Calculated properties

a-InZnO (In:Zn = 1:5), O atom (bonded to 1 In and 3 Zn; 3.96 Å from the defect) at interstitial H (charge +1; as a hydroxyl; nearest metals Zn at 2.4 Å, Zn at 2.4 Å, Zn at 2.6 Å, Zn at 2.6 Å and In at 2.7 Å) by r2SCAN meta-GGA (remark: such values missed their lab check; a learned potential made the glass; the sign means little, as η is near 1) -> quadrupole coupling C_Q of ¹⁷O -2.15 MHz, field-gradient asymmetry η 0.97
a-InZnO (In:Zn = 1:2), In atom (with a share of the trapped electrons; neighbours O at 2.11, 2.16 and 2.39 Å; nearest metal In at 3.10 Å; 3.88 Å from the defect) at an O vacancy holding one H (charge -1; as H on metal; the missing O was bonded to 2 In and 2 Zn; nearest metals Zn at 1.9 Å, In at 2.1 Å, Zn at 2.4 Å, In at 2.5 Å and Zn at 2.9 Å) by LAK on r2SCAN geometries (remark: such values missed their lab check, which had only other elements; a learned potential made the glass; it may ionize in a larger cell; metals trap two of the electrons, and in HSE06 such forms are almost never as stable as charge +1; includes a lasting rearrangement of the glass) -> quadrupole coupling C_Q of ¹¹⁵In 323 MHz, field-gradient asymmetry η 0.64
orthorhombic ordered Mg0.5Zn0.5O (space group Pmc2_1), gallium substituting for zinc (Ga_Zn), ordered compound, μi set to the pure elements by r2SCAN with HSE06 band edges (remark: not checked against measurements) -> formation energy with Fermi level in mid gap -1.67 eV, most stable charge with Fermi level in mid gap 1 e
baddeleyite (ZrO2), aluminum substituting for zirconium adjacent to a hydrogen interstitial (Al_Zr–H_i), charge +1, spin 1/2, about C1 symmetry, nucleus: O with 3 Zr at 2.05 to 2.17 Å, 2.67 Å from the atom with the most spin by r2SCAN on HSE06 geometries (remark: a lower, rearranged state exists) -> quadrupole coupling eQVzz/h of ¹⁷O -0.87 MHz, net spin on the atom (in its Voronoi cell) 0.078 electrons
Co interstitial in a-TeO2, charge: 0, configurational average over supercells by HSE06 on r2SCAN geometries (remark: not checked against measurements; a learned potential made the glass) -> barrier to migrate 10 Å from its lowest site 2.18 eV
LaF3 (0001) surface, ligand transfer F* + TiBr4 → Br* + TiFBr3, which hands Br to a top La atom (originally bonded to 9 F), 1.33 nm² supercell by ωB97M-V//r2SCAN+rVV10 (remark: not checked against measurements; other bonds change too) -> reaction energy (from the separated reactants to the separated products) -0.46 eV, reaction energy (from the separated reactants to the adsorbed products, before desorption) -1.83 eV, desorption energy of the gaseous product 1.37 eV
amorphous-phase InGaZnO4, O atom (bonded to 2 In and 1 Ga; 2.96 Å from the defect) at an O vacancy with one H 4.2 Å away (charge -1; as H on metal; the missing O was bonded to 2 In, 1 Ga and 1 Zn; the metals nearest to the vacant site are In at 1.6 Å, In at 2.0 Å, Zn at 2.2 Å, Ga at 3.3 Å and Ga at 3.4 Å) by r2SCAN meta-GGA (remark: not checked against measurements; a learned potential made the glass; metals trap two of the electrons, and in HSE06 such forms are almost never as stable as charge +1; without the cell's charged background, about 0.2 eV higher per unit of positive charge; with the core hole its sign may differ) -> initial-state O 1s binding-energy shift (relative to its element's mean in the defect-free film) -0.05 eV, initial-state O 1s binding-energy shift (relative to the same atom without the defect) 0.05 eV
α-cristobalite SiO2(101) slab bearing 4.9 single silanols (≡Si-OH) per square nanometer of surface, band of the bend of OH bonded to Hf and Sn (mixed with the Sn-O stretch of OH bonded to Hf and Sn; the lower in wavenumber of 2 such; one mode per cell) at the reacting site after the step Sn-O-H* + HfCl4 → Sn-O-HfCl3* + HCl (earlier: SnCl4 binds at O-H and loses Cl as HCl, then H2O replaces the grafted group's Cl with OH, releasing HCl (three times)), 1.6 nm² surface cell by DFT (PBEsol) (remark: not checked against measurements; the product may have lower forms; less sure, as it couples to atoms that were held) -> infrared intensity (per cell, field normal to the surface) 51 km/mol
aqueous [Bi(C4H3O6)(H2O)3], roughly octahedral, singlet, ligand bound by 1 alcohol O and 2 carboxyl O, protonated at alcohol O; ligand, in any protonation state: L-tartrate by ωB97M-V/SMD//B3LYP-D4 with 12 explicit outer waters -> total intrinsic atomic orbital charge on the outer waters 0.01 e
bare bixbyite Y2O3(111), recoil ejection of O from the surface, initial kinetic energy 12.43 eV on the highest O atom (O-Y bonds to the surface: 3), velocity 25° from the outward normal at a random open azimuth, 1.94 nm² cell, 0 K, one trajectory by r2SCAN molecular dynamics -> kinetic energy of the O along the normal (at 5.22 fs) 9.11 eV, kinetic energy of the O along the normal (at 10.07 fs) 7.10 eV, kinetic energy of the O along the normal (at 15.52 fs) 4.99 eV, kinetic energy of the O along the normal (at 22.82 fs) 3.42 eV, kinetic energy of the O along the normal (at 30.88 fs) 2.53 eV, kinetic energy of the O along the normal (at 40.75 fs) 1.93 eV
tetragonal Al3Ru2 (space group I4/mmm), beryllium diffusing by the vacancy mechanism, at a Ru lattice site with a paired Ru vacancy, rich limits bounded by the pure elements or by spontaneously forming vacancies, no competing compounds included by optB86b-vdW on r2SCAN geometries (remark: the same calculation in r2SCAN missed its lab check; diffusion in real samples may be far faster) -> activation energy of diffusion with equilibrium vacancies (Ru-rich) 4.93 eV, activation energy of diffusion with equilibrium vacancies (Al-rich) 3.26 eV
the reaction Si3H8* → SiH3SiH2* + SiH3* on Si-terminated NbSi2(10-12) precovered with 13.7 Si per nm², 1.53 nm² cell by r2SCAN+rVV10//rev-vdW-DF2 (remark: not checked against measurements; the layer has a lower arrangement that the search missed) -> reaction energy (each species adsorbed separately) -1.26 eV
amorphous multicomponent oxide with In, Ga and Zn cations in a mole ratio of 5:1:3, Zn atom (bonded to 4 O at 1.96 to 2.05 Å), melt-quench model no. 6, without defects by r2SCAN with semicore states (remark: such values missed their lab check; a learned potential made the glass) -> quadrupole coupling C_Q of ⁶⁷Zn -21.7 MHz
amorphous In-Ga-Zn oxide (In:Ga:Zn = 2:3:1), O atom (neighbours Ga at 1.82 Å (which has 4 O), Ga at 1.83 Å (3 O), In at 2.22 Å (6 O); 4.03 Å from the defect) at an O vacancy holding one H (charge 0; as H on metal; the missing O was bonded to 3 In; nearest metals In at 2.0 Å, In at 2.1 Å, Ga at 2.4 Å, In at 2.6 Å and Ga at 3.1 Å) by r2SCAN meta-GGA (remark: a learned potential made the glass; it may ionize in a larger cell; this form is never the stable one in HSE06) -> net s spin on the atom (in its PAW sphere) 0.005 electrons, net p spin on the atom (in its PAW sphere) 0.060 electrons
the first transition state in the aqueous cleavage of the Si-H bond of SiH(NH2)2-H (a cluster model of hydrogen-rich nitride or polysilazane) by HF2⁻, 3 further explicit waters, etchant at 1 mol/L, associative path; at this point: Si-F forms by B3LYP-D4/C-PCM -> Si-H distance (bond to the leaving group) 1.470 Å, magnitude of the imaginary frequency 95 cm-1, Si-F distance (forming bond) 2.563 Å, angle between the forming bond and the bond to the leaving group 75 degrees
gas-phase reaction CrI3 → CrI2 + I by a collision-limit estimate on CCSD(T)//PBE0-D3(BJ) (remark: not checked against measurements; a large T1 diagnostic; the program warned about an electronic state) -> log10 of an upper bound on the high-pressure rate constant in s⁻¹ (200 °C) -1.5, log10 of an upper bound on the high-pressure rate constant in s⁻¹ (300 °C) 1.7, log10 of an upper bound on the high-pressure rate constant in s⁻¹ (400 °C) 3.9
adsorbed SiC(CH3)(NCH3)2 on Ni–Si-terminated NiSi(010) (lattice constants ordered b < a < c) by rev-vdW-DF2 (remark: the surface itself rearranges; a pose that displaces a surface atom is lower) -> C-Si bond length within the adsorbate 1.99 Å
initially bare Al(100), after adsorbing 0.8 N per nm², reaction N(g) → N(surface), 1.27 nm² cell by RPBE//r2SCAN+rVV10 (remark: r2SCAN+rVV10 missed its lab check; a rebuilt layer, which a real surface needn't reach) -> mean reaction energy (from zero up to this coverage) -5.53 eV
amorphous multicomponent oxide with In, Ga and Zn cations in a mole ratio of 1:2:1, O atom (bonded to 2 In and 1 Ga; 2.62 Å from the defect) at an O vacancy with one H 3.9 Å away (charge -1; as H on metal; the missing O was bonded to 1 In, 2 Ga and 1 Zn; the metals nearest to the vacant site are Ga at 1.8 Å, In at 2.0 Å, In at 2.2 Å, Zn at 2.5 Å and In at 3.2 Å) by r2SCAN meta-GGA (remark: such values missed their lab check; a learned potential made the glass; the structure isn't a minimum in HSE06; metals trap two of the electrons, and in HSE06 such forms are almost never as stable as charge +1) -> quadrupole coupling C_Q of ¹⁷O 4.67 MHz, field-gradient asymmetry η 0.12
a-InZnO (In:Zn = 2:1), In atom (bonded to 5 O; to 6 O without the defect; 2.92 Å from the defect) at interstitial H (charge -1; as a hydroxyl; nearest metals Zn at 2.5 Å, In at 2.6 Å, In at 2.6 Å, Zn at 2.7 Å and In at 2.9 Å) by HSE06 on r2SCAN geometries (remark: such values missed their lab check, which had only other elements; a learned potential made the glass; it may ionize in a larger cell; metals trap two of the electrons, and in HSE06 such forms are almost never as stable as charge +1; includes a lasting rearrangement of the glass) -> quadrupole coupling C_Q of ¹¹⁵In 285 MHz
orthorhombic PdSi (space group Pnma), freestanding nanowire (growth direction [100], diameter 0.45 nm), wire stoichiometry Pd3Si3, 6 atoms in the 1D unit cell, temperature 300 K, axial current flow by r2SCAN meta-GGA (remark: not checked against measurements; partly reconstructed from the ideal cut) -> ballistic conductance (Fermi level shifted by -0.2 eV) 0.320 G₀, ballistic conductance (Fermi level shifted by -0.1 eV) 0.0096 G₀, ballistic conductance (Fermi level shifted by +0.1 eV) 0.0271 G₀, ballistic conductance (Fermi level shifted by +0.2 eV) 0.757 G₀
cubic rocksalt (B1) ZnO with sodium and boron substituting 4.17% and 4.17% of the cations, respectively, unstressed, disorder represented by a single Zn44Na2B2O48 quasirandom cell by HSE06 on r2SCAN+rVV10 geometries (remark: this method missed its lab check) -> computed band gap (counting any defect levels) 2.85 eV
α-Ge, substitutional beryllium (Be_Ge), at the measured lattice, charge -2, Td symmetry, local vibrational mode: the only one, 3-fold degenerate by HSE06 hybrid DFT -> harmonic wavenumber (64-site cell, one k-point) 558 cm-1
clean Si(100)-p(2×2) buckled-dimer surface after addition of 8.5 Br atoms per nm², recoil ejection of SiBr3 from the surface, 1.18 nm² cell, 0 K, one simulation of a 2.623 eV kick along the outward normal to the whole SiBr3 unit, which is anchored by 1 Si-Si bond and whose Si sits 1.48 Å below the top atom by r2SCAN molecular dynamics (remark: may be off, as the trajectory didn't conserve energy well) -> largest displacement in the slab (as the SiBr3 comes clear) 1.14 Å